When a defect pair of substitutional B and substitutional Mg in C (Fd-3m, cubic) (charge 0, spin 1/2, about Cs symmetry, nucleus: C with 4 C at 1.53 to 1.55 Å, 2.34 Å from the atom with the most spin, mean of 2 alike) is calculated with HSE06, the isotropic HFCC for ¹³C is 28.0 MHz, the ¹³C anisotropic hyperfine parameter b (A∥ = a + 2b) is 5.28 MHz, the integrated spin magnetization in the atom's Voronoi volume is 0.039 electrons, the s-orbital spin population in the atom's PAW sphere is 0.005 electrons and the p-orbital spin population in the atom's PAW sphere is 0.025 electrons.
When Fe replacing Si in zincblende SiC (3C polytype, charge -1, spin 5/2, about Td symmetry, nucleus: C with 3 Si at 1.85 Å and 1 Fe at 2.00 Å, 2.0 Å from the atom with the most spin, mean of 4 alike) is calculated with HSE06, the isotropic HFCC for ¹³C is 3.38 MHz, the ¹³C anisotropic hyperfine parameter b (A∥ = a + 2b) is 2.79 MHz, the integrated spin magnetization in the atom's Voronoi volume is 0.143 electrons, the s-orbital spin population in the atom's PAW sphere is 0.004 electrons and the p-orbital spin population in the atom's PAW sphere is 0.061 electrons.
When a defect pair of C replacing O and La replacing Hf in monoclinic HfO2 (charge -2, spin 1/2, on the O site with 4 Hf at a mean 2.20 Å, about C1 symmetry, nucleus: C with 3 Hf at 2.15 to 2.20 Å and 1 La at 2.37 Å, part of the defect and with the most spin) is calculated with HSE06, the isotropic HFCC for ¹³C is 35.7 MHz, the ¹³C anisotropic hyperfine parameter b (A∥ = a + 2b) is 59.5 MHz, the integrated spin magnetization in the atom's Voronoi volume is 0.711 electrons, the s-orbital spin population in the atom's PAW sphere is 0.017 electrons and the p-orbital spin population in the atom's PAW sphere is 0.344 electrons.